Relaxed structures from a DFT study of an O vacancy near the interface of SiO2 on GaN(1-100)

They can include metastable forms and reference structures, such as a clean host or a free molecule. Learned potentials proposed many of the starting structures, and made any amorphous part.

A reaction's end (Ga80H6N80O69Si35), relaxed in r2SCAN:
270
Lattice="12.7344 0 0 0 10.3688 0 -0.7418 0.9081 25.2844" pbc="T T T"
N 10.899 4.705 0.41
Ga 10.911 2.733 0.587
N 4.582 4.843 0.639
Ga 10.941 7.939 0.641
Ga 1.398 8.053 0.598
N 10.855 9.895 0.644
N 1.466 10.044 0.597
Ga 1.41 2.804 0.688
N 7.719 4.621 0.698
N 1.403 4.757 0.667
Ga 7.742 8.021 0.692
Ga 4.599 2.887 0.805
Ga 4.554 8.061 0.794
N 4.625 10.017 0.824
Ga 7.736 2.706 0.943
N 7.702 9.988 0.902
Ga 12.524 0.245 1.495
Ga 9.346 5.37 1.543
Ga 12.488 5.431 1.466
N 12.516 2.195 1.571
Ga 2.973 5.489 1.597
N 9.35 7.318 1.62
N 12.556 7.384 1.582
Ga 9.351 0.217 1.722
Ga 2.99 0.288 1.691
N 2.987 2.239 1.684
N 9.411 2.162 1.72
Ga 6.176 5.433 1.658
N 2.924 7.43 1.668
N 6.163 7.375 1.682
Ga 6.152 0.271 1.836
N 6.118 2.211 1.833
N 12.511 4.795 3.345
Ga 12.515 2.832 3.412
N 2.976 4.818 3.435
N 9.353 4.783 3.416
Ga 12.537 8.016 3.42
N 12.533 9.98 3.373
Ga 9.377 2.83 3.516
Ga 2.972 2.862 3.503
N 6.157 4.809 3.495
Ga 2.946 8.034 3.499
Ga 6.162 8.008 3.521
Ga 9.356 7.979 3.461
N 9.356 9.936 3.525
N 2.971 9.99 3.499
Ga 6.154 2.859 3.607
N 6.152 9.956 3.61
Ga 1.357 5.438 4.339
Ga 10.952 5.429 4.342
Ga 10.968 0.232 4.38
Ga 1.357 0.259 4.371
N 1.361 2.215 4.376
N 7.781 2.195 4.444
N 10.966 2.189 4.406
Ga 7.773 5.432 4.389
Ga 4.551 5.452 4.403
N 1.36 7.39 4.411
N 4.544 7.397 4.424
N 7.768 7.376 4.418
N 10.963 7.378 4.385
Ga 7.774 0.236 4.453
Ga 4.544 0.256 4.459
N 4.542 2.211 4.457
Ga 1.367 2.846 6.215
Ga 10.944 2.841 6.231
N 1.37 4.802 6.191
N 4.562 4.806 6.24
N 7.762 4.797 6.229
N 10.944 4.797 6.194
Ga 1.376 8.028 6.249
Ga 10.961 8.02 6.23
N 1.373 9.984 6.214
N 10.956 9.974 6.223
Ga 7.771 2.843 6.266
Ga 4.558 2.853 6.272
Ga 4.55 8.028 6.268
Ga 7.761 8.021 6.257
N 4.55 9.978 6.276
N 7.761 9.972 6.277
N 2.955 2.206 7.142
N 12.522 2.202 7.147
Ga -0.21 5.439 7.145
Ga 2.956 5.442 7.143
Ga 9.36 5.435 7.141
N 6.169 2.207 7.161
N 9.36 2.204 7.177
Ga 6.165 5.44 7.155
N -0.194 7.391 7.202
N 2.957 7.395 7.204
N 6.152 7.39 7.17
N 9.37 7.386 7.152
Ga -0.2 10.616 7.159
Ga 2.952 10.62 7.167
Ga 6.153 10.618 7.167
Ga 9.367 10.617 7.156
Ga 2.967 2.846 8.964
Ga 9.344 2.849 9.014
Ga -0.222 2.851 8.969
Ga 6.172 2.857 8.987
N -0.212 4.809 8.988
N 2.96 4.804 8.978
N 6.167 4.811 8.997
N 9.354 4.799 8.978
Ga 6.144 8.028 9.012
Ga 9.373 8.034 8.983
N -0.198 9.977 8.994
N 2.961 9.98 8.996
N 6.147 9.978 8.992
N 9.355 9.988 8.991
Ga -0.174 8.029 9.056
Ga 2.961 8.035 9.062
N 1.369 2.18 9.837
N 4.576 2.191 9.854
N 10.936 2.215 9.929
Ga 7.776 5.425 9.923
Ga 10.927 5.432 9.928
Ga 1.384 5.471 9.922
Ga 4.551 5.455 9.903
N 7.771 7.379 9.863
N 10.955 7.386 9.946
Ga 1.386 10.585 9.947
Ga 4.552 10.599 9.923
Ga 7.74 10.641 9.88
Ga 10.951 10.625 9.907
N 7.744 2.228 9.953
N 4.552 7.405 9.991
N 1.405 7.415 10.084
Ga 1.367 2.887 11.598
Ga 4.574 2.868 11.641
Ga 7.779 8.061 11.648
N 1.354 4.843 11.725
N 4.569 4.818 11.706
N 7.722 10.007 11.685
N 10.953 9.978 11.726
Ga 7.715 2.86 11.813
Ga 10.939 2.871 11.759
N 7.802 4.8 11.777
N 10.889 4.817 11.771
Ga 10.959 8.03 11.766
N 1.402 9.946 11.782
N 4.526 9.973 11.753
Ga 4.562 8.024 11.864
Ga 1.433 8.012 12.025
N 2.956 2.265 12.481
N -0.16 2.173 12.594
N 9.342 2.172 12.641
Ga 6.169 5.42 12.623
N 6.257 7.369 12.617
Ga 9.331 10.607 12.598
N 6.088 2.178 12.746
Ga -0.237 5.409 12.691
N 9.329 7.44 12.655
Ga -0.197 10.566 12.699
Ga 6.132 10.573 12.686
Ga 9.345 5.454 12.811
Ga 2.963 10.667 12.752
Ga 2.971 5.263 12.858
N -0.241 7.35 12.899
N 3.1 7.324 13.135
H 9.375 2.462 13.621
Si 2.888 3.16 14.008
Si 0.019 2.844 14.202
O -0.301 4.409 14.208
O 6.149 4.492 14.187
O 6.102 9.566 14.213
O 9.188 9.795 14.197
H 2.905 10.376 14.239
Si 5.775 2.949 14.328
Si 6.386 7.993 14.267
Si 9.234 8.198 14.262
O -0.222 9.633 14.277
Si 12.161 8.091 14.512
O 9.477 5.006 14.582
O 1.543 2.6 14.725
O 4.224 2.736 14.795
Si 3.639 7.464 14.883
O 7.845 7.624 14.898
O 11.723 1.919 15.028
O 5.228 7.109 14.967
O 10.62 7.759 14.951
O 6.545 2.161 15.477
O 3.622 8.891 15.69
O 2.91 6.349 15.818
O 0.2 7.406 15.752
Si 9.41 4.659 16.153
H 0.995 4.828 16.157
O 7.974 4.029 16.503
Si 11.377 2.204 16.577
O 10.493 3.532 16.591
H 1.149 4.333 16.682
Si 7.217 2.672 16.851
O 8.097 1.384 17.2
O 9.613 5.833 17.245
O 10.651 0.941 17.26
O 0.035 2.444 17.335
Si 3.896 9.133 17.291
Si 0.11 7.599 17.376
Si 2.815 6.377 17.465
O 0.365 9.182 17.614
O 2.789 10.249 17.699
O 1.29 6.64 17.933
O 3.698 7.652 17.939
O 5.294 9.619 17.975
O 6.27 3.025 18.099
Si 9.311 1.037 18.162
O 3.417 5.055 18.165
O 11.494 7.251 18.168
Si 1.444 9.926 18.545
Si 10.124 6.514 18.612
Si 0.45 2.387 18.889
O 9.049 10.013 18.86
O 1.661 3.387 19.076
O 8.946 7.494 19.121
O 0.864 0.874 19.25
O 9.459 2.249 19.232
Si 3.088 4.007 19.366
O 4.171 2.827 19.496
Si 5.759 2.562 19.553
Si 5.638 9.842 19.574
O 1.86 8.866 19.666
O 6.078 1.009 19.798
O 11.979 2.886 19.819
O 10.443 5.587 19.928
Si 8.55 8.865 19.857
O 6.93 8.954 20.036
Si 10.572 2.373 20.407
O 4.304 9.592 20.485
O 6.464 3.357 20.783
O 3.019 4.718 20.807
Si 2.938 8.772 20.849
O 10.804 0.882 20.948
O 3.397 7.259 21.007
O 8.158 5.35 21.147
O 5.449 5.718 21.216
O 9.408 9.032 21.242
Si 9.755 5.072 21.313
O 10.042 3.478 21.452
Si 6.708 4.754 21.555
Si 3.864 5.851 21.556
O 12.059 9 21.765
Si 10.687 9.884 21.799
O 2.062 9.208 22.123
O 10.344 5.743 22.703
Si 0.582 9.321 22.778
O 3.479 5.744 23.137
O 0.306 10.906 23.108
O 6.734 4.674 23.178
O 10.527 10.408 23.315
O 2.63 0.904 23.845
O 8.215 11.05 23.82
O 8.277 6.624 23.945
O 5.431 11.08 23.885
Si 9.883 6.464 24.095
O 5.63 6.812 24.11
O 0.562 8.456 24.14
Si 9.751 1.037 24.283
Si 1.096 1.307 24.259
Si 6.91 5.862 24.252
O 10.102 2.601 24.356
O 0.795 2.872 24.365
Si 4.041 6.613 24.37
O 10.46 7.92 24.361
Si 6.864 1.175 24.544
Si 4.034 1.311 24.5
O 4.084 2.907 24.544
O 3.478 8.095 24.511
H 7.036 8.731 24.468
O 6.957 2.747 24.666
H 0.696 5.999 24.984

A reaction's end (Ga80H6N80O69Si35), relaxed in r2SCAN:
270
Lattice="12.7344 0 0 0 10.3688 0 -0.7418 0.9081 25.2844" pbc="T T T"
N 10.891 4.718 0.412
Ga 10.902 2.745 0.598
N 4.57 4.85 0.625
Ga 1.39 8.055 0.607
N 10.849 9.904 0.647
N 1.46 10.045 0.6
Ga 1.401 2.807 0.688
N 7.71 4.62 0.691
N 1.392 4.76 0.67
Ga 10.928 7.949 0.651
Ga 7.735 8.026 0.694
Ga 4.59 2.893 0.805
Ga 4.548 8.068 0.801
N 4.62 10.024 0.829
N 7.696 9.995 0.906
Ga 7.729 2.71 0.952
Ga 12.517 0.251 1.498
Ga 9.334 5.375 1.543
Ga 12.478 5.437 1.471
N 12.508 2.201 1.576
Ga 6.167 5.436 1.65
Ga 2.965 5.491 1.595
N 9.339 7.323 1.627
N 12.545 7.389 1.587
Ga 9.344 0.223 1.728
Ga 2.983 0.293 1.695
N 2.978 2.244 1.686
N 9.403 2.168 1.732
N 2.918 7.433 1.673
N 6.156 7.379 1.685
Ga 6.145 0.277 1.841
N 6.107 2.216 1.837
N 12.499 4.798 3.35
Ga 12.506 2.836 3.418
N 2.966 4.822 3.435
N 9.343 4.787 3.419
Ga 12.527 8.02 3.425
N 12.523 9.984 3.376
Ga 9.367 2.834 3.528
Ga 2.962 2.867 3.507
N 6.148 4.813 3.493
Ga 2.937 8.037 3.503
Ga 6.153 8.01 3.524
Ga 9.346 7.982 3.468
N 9.347 9.94 3.53
N 2.961 9.994 3.502
Ga 6.142 2.864 3.612
N 6.143 9.959 3.614
Ga 1.346 5.442 4.341
Ga 10.941 5.431 4.349
Ga 10.959 0.235 4.385
Ga 1.347 0.262 4.375
N 1.352 2.219 4.384
N 10.959 2.193 4.416
Ga 7.763 5.434 4.392
Ga 4.542 5.455 4.403
N 1.35 7.393 4.415
N 4.534 7.4 4.427
N 7.758 7.378 4.423
N 10.953 7.381 4.391
Ga 7.764 0.24 4.457
Ga 4.534 0.26 4.462
N 4.53 2.215 4.464
N 7.768 2.199 4.452
Ga 1.357 2.849 6.225
Ga 10.938 2.842 6.243
N 1.356 4.805 6.194
N 4.552 4.81 6.242
N 7.755 4.798 6.235
N 10.932 4.798 6.205
Ga 10.951 8.021 6.237
N 1.361 9.987 6.216
N 10.947 9.975 6.228
Ga 7.755 2.844 6.277
Ga 4.542 2.856 6.281
Ga 1.364 8.031 6.253
Ga 4.539 8.031 6.269
Ga 7.751 8.022 6.261
N 4.537 9.982 6.279
N 7.75 9.974 6.281
Ga 2.942 5.447 7.14
N 2.941 2.211 7.159
N 6.149 2.21 7.176
N 9.349 2.204 7.178
N 12.517 2.205 7.168
Ga 6.158 5.44 7.155
Ga 9.35 5.433 7.157
Ga 12.512 5.438 7.155
N -0.205 7.391 7.208
N 2.945 7.399 7.205
N 6.141 7.391 7.171
N 9.359 7.385 7.157
Ga -0.211 10.619 7.165
Ga 2.939 10.625 7.169
Ga 6.14 10.622 7.168
Ga 9.356 10.617 7.158
Ga -0.222 2.846 8.999
Ga 9.332 2.846 9.013
Ga 2.948 2.853 8.984
Ga 6.143 2.853 9.01
N -0.224 4.804 9.001
N 2.944 4.811 8.973
N 6.161 4.807 8.996
N 9.346 4.797 9.004
Ga 6.133 8.032 9.01
Ga 9.363 8.027 8.988
N -0.209 9.979 8.999
N 2.945 9.986 8.998
N 6.131 9.982 8.992
N 9.344 9.981 8.989
Ga -0.185 8.03 9.062
Ga 2.946 8.042 9.061
N 1.369 2.195 9.897
N 4.542 2.205 9.899
N 7.732 2.223 9.944
N 10.918 2.209 9.929
Ga 7.759 5.419 9.941
Ga 1.368 5.469 9.92
Ga 4.547 5.459 9.874
N 7.756 7.37 9.861
Ga 4.536 10.614 9.921
Ga 7.729 10.636 9.875
Ga 10.935 10.619 9.909
Ga 10.925 5.423 9.957
N 4.541 7.41 9.983
N 10.945 7.375 9.951
Ga 1.374 10.599 9.953
N 1.394 7.416 10.088
Ga 7.766 8.043 11.645
Ga 1.379 2.879 11.691
Ga 4.509 2.863 11.713
N 1.361 4.847 11.73
N 4.554 4.821 11.67
N 4.509 9.989 11.743
N 7.713 9.986 11.673
N 10.933 9.954 11.721
Ga 7.705 2.844 11.8
Ga 10.913 2.856 11.759
N 7.776 4.789 11.809
N 10.902 4.805 11.818
Ga 4.559 8.049 11.848
Ga 10.948 8.009 11.772
N 1.388 9.958 11.78
Ga 1.413 8.03 12.024
N -0.217 2.145 12.58
N 9.32 2.155 12.634
N 6.239 7.35 12.61
Ga 9.315 10.592 12.594
N 6.097 2.15 12.696
N 2.928 2.328 12.668
Ga 2.986 5.385 12.671
Ga 6.129 5.392 12.652
N 9.313 7.428 12.655
Ga -0.218 10.549 12.686
Ga 6.125 10.558 12.662
Ga -0.214 5.371 12.76
Ga 9.335 5.449 12.821
Ga 2.948 10.68 12.767
N -0.25 7.329 12.909
N 3.093 7.367 13.102
H 9.354 2.432 13.618
H 2.986 4.558 14.001
Si -0.011 2.705 14.216
O -0.034 4.311 14.247
O 5.872 4.411 14.172
O 6.089 9.554 14.195
O 9.157 9.785 14.194
H 2.901 10.239 14.211
Si 5.769 2.818 14.299
Si 6.369 7.982 14.255
Si 9.213 8.19 14.26
O -0.256 9.629 14.273
Si 2.843 2.815 14.484
Si 12.139 8.084 14.51
O 9.485 5.022 14.597
O 1.394 2.057 14.701
O 4.336 2.236 14.793
O 5.212 7.087 14.948
Si 3.627 7.46 14.866
O 7.824 7.606 14.893
O 10.597 7.756 14.949
O 11.518 1.988 15.02
O 6.764 2.197 15.373
H 2.711 3.719 15.652
O 0.17 7.371 15.735
O 3.639 8.882 15.68
O 2.88 6.355 15.794
Si 9.362 4.745 16.18
O 7.9 4.178 16.541
Si 11.336 2.321 16.591
O 10.394 3.601 16.676
Si 7.267 2.735 16.808
O 8.223 1.507 17.166
O 0.046 2.684 17.209
O 9.601 5.942 17.237
Si 3.893 9.133 17.28
O 10.753 1.061 17.413
Si 2.795 6.365 17.44
Si 0.112 7.572 17.357
O 0.427 9.148 17.546
O 2.815 10.284 17.662
O 1.252 6.547 17.889
O 3.623 7.668 17.933
O 6.235 2.966 18.015
O 5.293 9.586 17.983
O 3.436 5.065 18.145
Si 9.342 1.097 18.211
O 11.504 7.294 18.192
Si 1.445 9.976 18.473
Si 10.13 6.563 18.627
Si 0.429 2.491 18.768
O 9.022 10.036 18.805
O 0.808 0.954 19.049
O 1.637 3.455 19.091
O 8.959 7.531 19.166
Si 3.097 4.009 19.337
O 9.387 2.245 19.354
O 4.138 2.788 19.406
Si 5.731 2.56 19.49
Si 5.632 9.844 19.579
O 11.933 2.938 19.694
O 1.828 8.986 19.667
O 6.06 1.017 19.787
O 10.445 5.606 19.922
Si 8.553 8.919 19.855
O 6.936 8.982 20.052
Si 10.602 2.403 20.417
O 4.304 9.579 20.495
O 6.401 3.419 20.7
O 3.111 4.683 20.797
Si 2.917 8.78 20.825
O 10.918 0.922 20.949
O 3.328 7.241 20.901
O 8.174 5.323 21.146
O 5.476 5.81 21.206
O 9.416 9.129 21.228
Si 9.778 5.088 21.317
O 10.127 3.511 21.485
Si 6.696 4.781 21.522
Si 3.879 5.886 21.516
O 12.058 8.993 21.779
Si 10.72 9.929 21.796
O 2.066 9.159 22.136
O 10.354 5.784 22.699
Si 0.587 9.299 22.788
O 6.7 4.673 23.148
O 3.478 5.802 23.096
O 0.321 10.887 23.11
O 10.537 10.45 23.31
O 2.631 0.903 23.846
O 8.212 11.057 23.826
O 8.267 6.604 23.931
O 5.429 11.088 23.889
Si 9.874 6.479 24.095
O 5.628 6.817 24.114
Si 6.897 5.848 24.238
O 0.554 8.44 24.154
Si 9.745 1.053 24.288
Si 1.095 1.302 24.261
O 10.087 2.619 24.367
O 0.786 2.865 24.367
Si 4.036 6.631 24.357
O 10.428 7.944 24.364
Si 6.862 1.184 24.549
Si 4.031 1.317 24.504
O 4.076 2.912 24.546
O 3.481 8.114 24.513
H 7.039 8.732 24.471
O 6.955 2.757 24.67
H 0.682 6.006 24.988

A reaction's end (Ga80H4N80O69Si35), relaxed in r2SCAN:
268
Lattice="12.7344 0 0 0 10.3688 0 -0.7418 0.9081 25.2844" pbc="T T T"
N 10.896 4.705 0.411
Ga 10.908 2.732 0.591
N 4.578 4.842 0.634
Ga 10.936 7.939 0.646
Ga 1.395 8.049 0.604
N 10.853 9.893 0.645
N 1.464 10.039 0.599
Ga 1.407 2.8 0.687
N 7.716 4.619 0.699
N 1.4 4.753 0.668
Ga 7.74 8.02 0.695
Ga 4.596 2.886 0.805
Ga 4.551 8.061 0.8
N 4.623 10.017 0.828
Ga 7.734 2.705 0.945
N 7.699 9.987 0.905
Ga 12.522 0.243 1.497
Ga 9.342 5.368 1.545
Ga 12.485 5.429 1.469
N 12.513 2.193 1.573
Ga 2.97 5.485 1.597
N 9.346 7.316 1.624
N 12.551 7.381 1.586
Ga 9.349 0.216 1.725
Ga 2.987 0.286 1.694
N 2.984 2.237 1.685
N 9.408 2.161 1.724
Ga 6.172 5.431 1.657
N 2.922 7.427 1.672
N 6.16 7.374 1.685
Ga 6.149 0.271 1.839
N 6.114 2.21 1.834
N 12.508 4.792 3.347
Ga 12.512 2.829 3.414
N 2.973 4.816 3.435
N 9.35 4.781 3.418
Ga 12.534 8.013 3.424
N 12.53 9.977 3.375
Ga 9.374 2.828 3.519
Ga 2.968 2.86 3.504
N 6.153 4.807 3.496
Ga 2.943 8.031 3.503
Ga 6.159 8.005 3.524
Ga 9.353 7.977 3.465
N 9.353 9.935 3.527
N 2.967 9.988 3.502
Ga 6.15 2.858 3.609
N 6.149 9.954 3.613
Ga 1.354 5.435 4.341
Ga 10.949 5.426 4.344
Ga 10.965 0.23 4.383
Ga 1.354 0.256 4.374
N 1.358 2.212 4.379
N 7.778 2.193 4.447
N 10.963 2.186 4.41
Ga 4.547 5.449 4.404
Ga 7.769 5.429 4.39
N 1.357 7.387 4.414
N 4.54 7.394 4.427
N 7.764 7.374 4.42
N 10.959 7.376 4.388
Ga 7.771 0.234 4.457
Ga 4.54 0.254 4.462
N 4.538 2.208 4.459
Ga 1.364 2.843 6.218
Ga 10.941 2.838 6.235
N 1.366 4.799 6.193
N 4.557 4.803 6.241
N 7.759 4.794 6.231
N 10.94 4.795 6.196
Ga 10.957 8.017 6.233
N 1.369 9.981 6.217
N 10.953 9.971 6.227
Ga 4.553 2.849 6.275
Ga 7.768 2.84 6.27
Ga 1.372 8.025 6.252
Ga 4.546 8.025 6.27
Ga 7.757 8.019 6.259
N 4.545 9.975 6.279
N 7.758 9.97 6.281
N 2.951 2.203 7.147
Ga 2.951 5.439 7.146
Ga 9.357 5.432 7.143
Ga 12.521 5.436 7.148
N 6.165 2.204 7.163
N 9.358 2.201 7.182
N 12.519 2.2 7.152
Ga 6.161 5.437 7.155
N -0.198 7.388 7.204
N 2.953 7.392 7.206
N 6.147 7.387 7.172
N 9.366 7.384 7.154
Ga -0.204 10.613 7.163
Ga 2.948 10.617 7.17
Ga 6.149 10.615 7.17
Ga 9.364 10.615 7.16
Ga -0.225 2.848 8.975
Ga 2.962 2.842 8.969
Ga 9.342 2.847 9.019
Ga 6.167 2.854 8.99
N -0.215 4.805 8.991
N 2.954 4.8 8.98
N 6.163 4.806 8.995
N 9.352 4.796 8.981
Ga 6.139 8.025 9.013
Ga 9.369 8.031 8.984
N -0.202 9.974 8.999
N 2.956 9.976 9
N 6.142 9.975 8.995
N 9.352 9.986 8.995
Ga -0.178 8.026 9.059
Ga 2.956 8.031 9.063
N 1.365 2.177 9.847
N 4.571 2.186 9.858
N 10.934 2.214 9.939
Ga 7.771 5.422 9.92
Ga 10.925 5.428 9.933
Ga 1.379 5.466 9.928
Ga 4.548 5.45 9.902
N 7.765 7.376 9.863
N 10.95 7.383 9.946
Ga 4.547 10.595 9.927
Ga 7.735 10.639 9.882
Ga 10.948 10.624 9.913
N 7.74 2.225 9.955
N 4.548 7.401 9.992
Ga 1.382 10.582 9.954
N 1.401 7.411 10.085
Ga 1.364 2.882 11.609
Ga 4.569 2.861 11.646
Ga 7.772 8.06 11.647
N 1.347 4.838 11.731
N 4.567 4.811 11.703
N 7.717 10.005 11.687
N 10.951 9.98 11.733
Ga 7.712 2.857 11.816
Ga 10.939 2.868 11.772
N 7.796 4.797 11.771
N 10.888 4.814 11.777
Ga 10.954 8.031 11.764
N 1.398 9.943 11.79
N 4.52 9.967 11.757
Ga 4.556 8.018 11.865
Ga 1.427 8.007 12.025
N 2.952 2.26 12.494
N -0.158 2.176 12.619
N 9.338 2.171 12.647
Ga 6.165 5.414 12.62
N 6.252 7.364 12.616
Ga 9.325 10.606 12.601
N 6.085 2.171 12.748
Ga -0.241 5.406 12.705
N 9.322 7.444 12.651
Ga -0.199 10.566 12.713
Ga 6.127 10.566 12.69
Ga 9.337 5.459 12.798
Ga 2.96 10.662 12.761
Ga 2.969 5.255 12.852
N -0.251 7.348 12.888
N 3.094 7.309 13.134
H 9.367 2.457 13.629
Si 2.894 3.167 14.015
Si 0.026 2.858 14.227
O -0.299 4.421 14.236
O 6.149 4.483 14.181
O 6.087 9.556 14.216
O 9.178 9.795 14.199
H 2.904 10.368 14.25
Si 5.777 2.941 14.331
Si 6.378 7.984 14.268
Si 9.227 8.197 14.261
O -0.219 9.621 14.285
Si 12.156 8.077 14.502
O 9.449 5.038 14.571
O 1.552 2.639 14.758
O 4.228 2.735 14.802
Si 3.631 7.426 14.88
O 7.838 7.622 14.899
O 10.614 7.761 14.948
O 5.225 7.09 14.966
O 11.738 1.926 15.057
O 6.547 2.149 15.48
O 0.194 7.344 15.712
O 3.601 8.847 15.695
O 2.916 6.288 15.805
Si 9.353 4.687 16.136
O 7.901 4.088 16.479
Si 11.381 2.275 16.59
O 10.393 3.519 16.555
Si 7.241 2.681 16.835
O 8.211 1.443 17.127
O 9.587 5.839 17.243
O 0.027 2.69 17.304
Si 0.113 7.518 17.336
Si 3.873 9.097 17.294
O 10.754 1.004 17.363
Si 2.804 6.315 17.45
O 0.411 9.093 17.556
O 2.791 10.239 17.688
O 1.255 6.497 17.873
O 3.628 7.622 17.944
O 5.277 9.563 17.985
O 6.323 2.974 18.117
O 11.5 7.216 18.15
Si 9.349 1.066 18.172
O 3.423 5.005 18.155
Si 1.421 9.917 18.494
Si 10.122 6.507 18.607
Si 0.428 2.437 18.845
O 9.025 10.03 18.825
O 0.76 0.88 19.08
O 1.68 3.344 19.15
O 8.966 7.509 19.117
O 9.428 2.252 19.277
Si 3.114 3.965 19.372
O 4.19 2.778 19.465
Si 5.776 2.528 19.56
Si 5.631 9.808 19.579
O 1.822 8.916 19.674
O 6.08 0.973 19.81
O 11.964 2.903 19.802
Si 8.555 8.88 19.84
O 10.433 5.58 19.925
O 6.935 8.932 20.031
Si 10.576 2.38 20.419
O 4.298 9.556 20.491
O 6.441 3.354 20.793
O 3.084 4.673 20.814
Si 2.915 8.756 20.836
O 10.836 0.889 20.948
O 3.346 7.226 20.945
O 8.158 5.334 21.15
O 5.466 5.752 21.214
O 9.411 9.06 21.224
Si 9.757 5.07 21.318
O 10.059 3.482 21.475
Si 3.874 5.855 21.54
Si 6.702 4.755 21.556
O 12.056 8.989 21.772
Si 10.695 9.892 21.796
O 2.061 9.166 22.134
O 10.345 5.755 22.702
Si 0.58 9.301 22.785
O 3.483 5.769 23.121
O 0.313 10.888 23.109
O 6.718 4.675 23.179
O 10.526 10.414 23.312
O 2.631 0.897 23.845
O 8.213 11.048 23.823
O 8.274 6.617 23.943
O 5.43 11.078 23.888
Si 9.88 6.466 24.096
O 5.63 6.819 24.118
O 0.554 8.44 24.15
Si 9.748 1.036 24.285
Si 1.096 1.297 24.26
Si 6.905 5.861 24.253
O 10.098 2.601 24.36
O 0.791 2.861 24.365
Si 4.04 6.62 24.368
O 10.45 7.925 24.363
Si 6.863 1.174 24.547
Si 4.032 1.308 24.502
O 4.079 2.904 24.544
O 3.476 8.102 24.514
H 7.04 8.73 24.472
O 6.956 2.746 24.668
H 0.691 5.999 24.986
